With PBEsol ΔSCF on HSE06 geometries, we obtain for an Al atom (bonded to 5 O at 1.79 to 1.90 Å; 2.3 Å from the defect's centre; 0.8 Å into the amorphous Al2O3 from the interface) at an O vacancy (charge -1; spin moment 1 μB; at the interface) in a stack of orthorhombic Hf0.5Zr0.5O2(100) slab supported on non-crystalline Al2O3 (remark: atoms' shifts narrowly missed their lab check; one small model of the interface; the alloy is an ordered stand-in; the frozen core made Al's shifts 12% off in test molecules) an initial-state contribution to the Al 2p core-level shift relative to the mean line position inside defect-free amorphous Al2O3 of -0.41 eV and a final-state relaxation component of the aluminum 2p photoemission shift from the average line inside the amorphous Al2O3 before the defect is introduced of -0.43 eV.